We ran LAK on r²SCAN geometries on an O atom (bonded to 2 In and 2 Zn; to 1 In and 3 Zn without the defect; 2.92 Å from the defect) at interstitial H (charge -1; as a hydroxyl; nearest metals In at 2.5 Å, In at 2.6 Å, Zn at 2.6 Å, Zn at 2.7 Å and Zn at 2.7 Å) in amorphous oxide with a metal composition of In:Ga:Zn = 3:1:2 (remark: such values missed their lab check; a learned potential made the glass; metals trap two of the electrons, and in HSE06 such forms are almost never as stable as charge +1; includes a lasting rearrangement of the glass) and found that its oxygen-17 quadrupolar coupling C_Q is -3.72 MHz.
We ran PBE0-D3(BJ) on r²SCAN+rVV10 geometries on the reaction Si-O + HBr → Si-Br + H-O of one molecule with one Si-O bond in amorphous SiOCN with 11 at.% H (Si₄₀O₄₀N₁₈C₁₀H₁₄ model) (at one 1.67 Å bond picked for a low product, with the attacked Si bonded to 3 O and 1 C, and the leaving O to 2 Si at an angle of 153° to the bond) (remark: the glass is a bond-switching model) and found that its calculated Eg(Γ) before the molecule arrives is 6.46 eV, its calculated Eg(Γ) of the cell in the reactant complex is 6.46 eV, its calculated Γ-point band gap of the cell at the transition state is 5.32 eV and its calculated Γ–Γ gap of the periodic cell in the product configuration is 6.49 eV.
When a defect pair of a substitutional Ca impurity at the Ga site and a substitutional Al impurity at the Ga site in beta-Ga₂O₃ (charge +1, spin 1, on the Ga site with 6 O at a mean 2.00 Å and the Ga site with 6 O at a mean 2.00 Å, about C1 symmetry, nucleus: Ca with 6 O at 2.12 to 2.31 Å, part of the defect, 2.31 Å from the atom with the most spin) is calculated with PBEsol on HSE06 geometries (remark: the isotropic part lacks core polarization), the A_iso(⁴³Ca) is 2.14 MHz and the anisotropic ⁴³Ca hyperfine constant b (A∥ = a + 2b) is -0.12 MHz.
When a defect pair of Cu in an interstitial position and a substitutional Lu impurity at the Hf site in m-HfO₂ (charge +1, spin 1/2, about C1 symmetry, nucleus: Hf with 7 O at 2.05 to 2.24 Å and 1 Cu at 2.55 Å, 2.55 Å from the atom with the most spin) is calculated with HSE06 hybrid DFT (remark: hardly checked against measurements for such a metal; the isotropic part lacks core polarization), the Hf-177 isotropic HFCC is -5.70 MHz and the ¹⁷⁷Hf dipolar HFC A_dip (A∥ = A_iso + 2A_dip) is -0.31 MHz.
When hydrogen transfer from adsorbed SiH₃OCH₃ to the Si-terminated HfSi(210) surface (b < c < a setting) to form adsorbed SiH₂OCH₃ is calculated with rev-vdW-DF2 (remark: not checked against measurements), the reaction energy at infinite separation of the adsorbed species is -0.08 eV.
We ran r²SCAN with HSE06 band edges on Ta in an interstitial position in ordered In₀.₂₅Al₀.₇₅As (space group P4̄3m) (an ordered alloy) (remark: a lower state may be missing; spin-orbit coupling matters here, and is left out; less sure for a partly filled d or f shell) and found that its transition level ε(1+/2+) measured from the VBM is 1.10 eV, its transition level ε(1+/2+) measured down from the CBM is 1.05 eV, its transition level ε(0/1+) measured from the VBM is 1.55 eV, its transition level ε(0/1+) measured down from the CBM is 0.60 eV, its transition level ε(1-/0) measured from the VBM is 2.03 eV and its transition level ε(1-/0) measured down from the CBM is 0.12 eV.
When gallium on the arsenic site near the interface of Al₂O₃ on cation-terminated In₀.₅Ga₀.₅As(001) (4.7 Å into the In0.5Ga0.5As from interface 2, the lower cation-terminated (001) face of In0.5Ga0.5As against Al2O3, at a site bonded to 2 Ga + 2 In) is calculated with HSE06 hybrid DFT (remark: one site in one model; this method missed its lab check), the isotropic part of the 69Ga hyperfine tensor at the atom with the largest spin, charge state +1 is -27.8 MHz.
When a Zr atom (bonded to 6 O at 2.04 to 2.28 Å; 3.8 Å from the defect's centre; 1.4 Å into the orthorhombic Hf0.5Zr0.5O2 from the interface) at an O vacancy with added H (charge +3; 1.4 Å into the amorphous SiO2 from the interface) in a stack of layer of (100)-oriented o-Hf₀.₅Zr₀.₅O₂ with an amorphous SiO₂ underlayer is calculated with r²SCAN ΔSCF on HSE06 geometries (remark: atoms' shifts narrowly missed their lab check; one small model of the interface; the alloy is an ordered stand-in; includes a wider rearrangement of the stack; atoms move off their sites; the passivant doesn't stay bonded at the defect), the Zr 3d core-level shift vs. the average line in pristine orthorhombic Hf₀.₅Zr₀.₅O₂ is 0.91 eV.
We ran r2SCAN meta-GGA on near-interfacial Si-site C in the SiO₂/4H-SiC(11̄00) system (5.8 Å into the amorphous SiO2 from interface 1, at a site bonded to 4 O, Fermi level at the VBM of 4H-SiC, against graphite and Si) (remark: one site in one model; includes a wider rearrangement of the stack; not converged with the cell's size; not checked against measurements) and found that its E^f (q = 0) is 7.56 eV.
When LiTaO₃ (space group R3c) (LiNbO3-type structure, in biaxial tension in (0001), equal strains in the plane, free along its normal) is calculated with r2SCAN meta-GGA (remark: the structure may change to another form before the highest stress; past the first instability in r2SCAN), the change in volume when biaxially strained by 12.8% is 23.4 %, the change in volume when biaxially strained by 13% is 23.8 %, the change in volume when biaxially strained by 13.2% is 24.2 %, the change in volume when biaxially strained by 13.5% is 24.4 %, the change in volume when biaxially strained by 13.8% is 24.6 % and the change in volume when biaxially strained by 14% is 24.9 %.
We ran HSE06 hybrid DFT on an O vacancy with added F near the interface of amorphous HfO2 on amorphous Al2O3 (1.9 Å into the amorphous HfO2 from interface 1) (remark: one site in one model; this method missed its lab check) and found that its isotropic part of the 177Hf hyperfine tensor at the atom with the largest spin, charge state 0 is 221.3 MHz.
When N on Ge's site at the Lomer edge dislocation in Ge (space group Fd3̄m) (Burgers vector 1/2⟨110⟩, line along ⟨110⟩, glide plane (001), core structure: 5/7 ring, one defect per 16.1 Å of line) is calculated with dielectric-dependent r²SCAN hybrid on r²SCAN geometries (remark: the same calculation in r2SCAN missed its lab check in Si; an electronic state is unsure; the crystal between the cell's cores is strongly sheared), the defect–dislocation interaction energy at defect charge q = +1, with attraction counted as positive is 2.08 eV.
We ran optB88-vdW//rev-vdW-DF2 on Ni(CH₂CHCH₂)₂* dissociation into Ni(CH₂CHCH₂)(CH₂CCH₂)* and H* on Si-terminated NiSi₂(111) with 15.6 preadsorbed Ni atoms per nm² (1.15 nm² cell) (remark: the same calculation in rev-vdW-DF2 missed its lab check on clean surfaces' barriers) and found that its ETS relative to the gas-phase reactant is -1.37 eV.
When the etch step *ZnF2 + HCl(g) → *ZnF2-Cl + H (on 1 O), where Cl is shared with Zn (HCl splitting its H-Cl bond) on fluorinated wurtzite ZnO(10-10), with 11.9 F per nm² (1.34 nm² cell) is calculated with HSE06-D3(BJ)//r²SCAN+rVV10 (remark: not checked against measurements; the surface is metastable, as it has a lower form), the reactant adsorption energy (negative if bound) is -0.31 eV and the reaction energy from separated reactants to product is -1.05 eV.
We ran rev-vdW-DF2 on Rh(cyclo[C(CH₂)CHCHCHCH]) adsorbed on the Rh(211) surface pre-covered with O at 5.6 atoms per square nanometre (1.07 nm² cell) (remark: the search may have missed a lower arrangement of the layer) and found that its nearest-neighbor distance from adsorbate Rh to surface Rh is 2.62 Å, its closest C(ads)–Rh(surf) contact is 2.16 Å, its longest Rh-C bond length in the adsorbate is 2.24 Å and its d_max(C-C) within the adsorbate is 1.46 Å.
When perovskite CaTiO3 with 1 La for Ca and 1 Sc for Ti in 8 formula units (one quasi-random cell, stress-free, space group P1, pseudocubic axes a ≤ b ≤ c) is calculated with DFT-LDA (remark: not checked against measurements), the cell parameter a is 3.791 Å, the unit-cell dimension b is 3.800 Å, the unit cell parameter c is 3.806 Å and the V/f.u. is 54.82 Å^3.
We ran r²SCAN+rVV10 on r²SCAN geometries on a single Ge impurity atom in glassy SiO₂ with 1 OH group to 6 Si (charge 0, mean over cells) (remark: not checked against measurements; the glass is a bond-switching model) and found that its effective migration barrier over 10 Å, measured from the lowest site is 3.05 eV.
We ran rev-vdW-DF2 on r²SCAN+rVV10 geometries on the reaction Te-O + NH3 → Te-NH2 + H-O of one molecule with one Te-O bond in a-TeO₂ (at one 1.95 Å bond picked for a low transition state, with the attacked Te bonded to 4 O, and the leaving O to 2 Te at an angle of 134° to the bond) (remark: the same calculation in r2SCAN+rVV10 missed its lab check on reaction energies; a learned potential made the glass; other bonds change too) and found that its ΔEr with respect to the isolated gas molecule and the empty glass host (exothermic if < 0) is 0.30 eV.
When an O atom (bonded to 3 In at 2.06 to 2.12 Å) in amorphous oxide with a metal composition of In:Ga:Zn = 3:2:1 (defect-free, quenched sample 6) is calculated with r²SCAN with semicore states (remark: such values missed their lab check; a learned potential made the glass), the oxygen-17 quadrupolar coupling C_Q is 4.21 MHz.
We ran r²SCAN+rVV10 on the band of the bend of CH bonded to two C and Hf (mixed with the C-C stretch of CH bonded to two C; C-C stretch of CH3 bonded to C; the 3rd highest in wavenumber of 8 such; one mode per cell) at the reacting site after the step O-H* + Hf(MeCp)2Me(OMe) → O-Hf(MeCp)2(OMe)* + CH4 on hydroxylated α-Al2O3(0001), with 15.3 bridging OH per nm² (1.4 nm² cell) (remark: the product may have lower forms) and found that its contribution of the assigned motion to the band is 39 %.
We ran PBEsol on r²SCAN geometries on substitutional Ti on the Ta site in amorphous Ni₅₀Ta₅₀ (mean over sites) (remark: not checked against measurements; a learned potential made the glass; only 2 sites gave a value; sites were chosen for an easy hop of the host's atom) and found that its solute–vacancy binding energy for an adjacent Ta vacancy (positive = attraction) is 0.08 eV and its activation barrier for a jump into an adjacent vacant Ta site is 0.08 eV.
We ran RPBE at r²SCAN's lattice on F on O's site next to interstitial H in α-SnO (space group P4/nmm) (charge +2, C1 symmetry, local vibrational mode: the highest of 3, mainly a stretch of O-H) and found that its harmonic frequency calculated in the 72-atom host supercell with one k-point is 3268 1/cm.
We ran DD-r²SCAN on a defect pair of substitutional Zn and substitutional In in Si-I (in its lowest form at each charge) and found that its lowest principal elastic dipole moment at charge 0 (positive sign: defect expands the lattice) is -0.5 eV, its intermediate eigenvalue of the elastic dipole tensor in charge state 0 (positive for lattice expansion) is 9.1 eV and its largest principal value of the elastic dipole tensor in charge state 0 (positive for lattice expansion) is 15.8 eV.
When the etch step SOCl2(g) → Cl (on 3 Y) + SOCl (on 1 O and 1 Y) (SOCl2 breaking its S-Cl bond) on bare C-type (bixbyite) Y₂O₃(111) (1.94 nm² cell) is calculated with rev-vdW-DF2//r²SCAN+rVV10 (remark: not checked against measurements), the reactant adsorption energy (negative if bound) is -1.17 eV and the reaction energy from separated reactants to product is -3.63 eV.
When an O atom (bonded to 2 In and 2 Ga; 2.80 Å from the defect) at an O vacancy holding one H (charge +1; as H on metal; the missing O was bonded to 2 In and 1 Ga; nearest metals Ga at 1.9 Å, In at 2.3 Å, In at 2.6 Å, In at 3.2 Å and In at 3.4 Å) in amorphous In-Ga oxide (In:Ga = 2:1) is calculated with LAK on r²SCAN geometries (remark: such values missed their lab check; a learned potential made the glass), the oxygen-17 quadrupolar coupling C_Q is -3.84 MHz.
We ran binary-encounter-Bethe (BEB) theory on G0W0 levels//ωB97X-D3(BJ) on gaseous CFClI2 (name: chlorofluorodiiodomethane) (remark: not checked against measurements) and found that its σ_ion (total, electron impact, 10 eV) is 0.0519 Å², its σ_ion (total, electron impact, 12 eV) is 1.29 Å², its σ_ion (total, electron impact, 15 eV) is 3.89 Å², its σ_ion (total, electron impact, 20 eV) is 7.68 Å², its σ_ion (total, electron impact, 30 eV) is 12.6 Å² and its σ_ion (total, electron impact, 50 eV) is 16.0 Å².
When interstitial Pd in wurtzite CdSe (space group P63mc) (in the growth that favours it most, with chemical potentials relative to the elements of -0.16 eV for Pd) is calculated with r²SCAN+rVV10 with HSE06 band edges (remark: a lower state may be missing; not checked against measurements), the E_form at the VBM (q = +2) is 0.68 eV, the E_form at the VBM (q = +1) is 0.72 eV, the E_form at the VBM (q = 0) is 1.28 eV and the defect formation enthalpy with the Fermi energy at midgap is 1.28 eV.
When the reaction Ir(acac)(CO)2* + O* → Ir(acac)(CO)* + CO2* on Ir(211) precovered with 7.7 O per nm² (1.82 nm² cell, acac: acetylacetonate) is calculated with harmonic transition-state theory on RPBE//rev-vdW-DF2 (remark: an adsorbed state may be short-lived; it may split as it lands; the path may rise further; only an estimate, as no saddle converged; may be too fast, as any rise to the separated fragments isn't counted), the log10 of the forward rate constant in site⁻¹ s⁻¹ at 200 °C and unit coverages is 2.9, the log10 of the forward rate constant in site⁻¹ s⁻¹ at 300 °C and unit coverages is 4.7 and the log10 of the forward rate constant in site⁻¹ s⁻¹ at 400 °C and unit coverages is 5.9.
We ran r²SCAN with semicore states on an O atom (bonded to 2 In and 1 Ga at 1.81 to 2.12 Å) in amorphous oxide with a metal composition of In:Ga:Zn = 1:2:1 (defect-free, quenched sample 5) (remark: such values missed their lab check; a learned potential made the glass) and found that its oxygen-17 quadrupolar coupling C_Q is 4.40 MHz.
We ran PBE0-D3(BJ) on r²SCAN+rVV10 geometries on one N2 molecule in amorphous ZrSiO4 (at one cell's lowest site, centred 2.71 Å from the nearest atom of the undisturbed glass, closest contact N to Zr 2.51 Å) (remark: not checked against measurements; a learned potential made the glass; bonds of the glass change) and found that its E(host + dissolved gas) − E(host) − E(free gas) is -0.08 eV.
When the tungsten vacancy on the (110)-oriented surface of C11b-structured WSi₂ with both Si and W in the terminating layer (ideal cut) is calculated with RPBE (remark: not checked against measurements; its lowest form is Si vacancy plus Si on W's site; this ideal face wouldn't be stable in equilibrium; may not be converged with the cell's size), the 300 °C effective formation energy referred to the bulk crystal at stoichiometry is -0.29 eV.
When perovskite SrZrO3 with 2 Sc for Zr and 1 O vacancy in 8 formula units (lowest arrangement found, stress-free, space group Pm, pseudocubic axes a ≤ b ≤ c) is calculated with DFT (PBEsol) (remark: not checked against measurements; the cell is polar, so this may be a frozen ferroelectric's response; includes local shifts around the defects), the ionic polarization calculated from formal charges is 2.3 μC/cm2.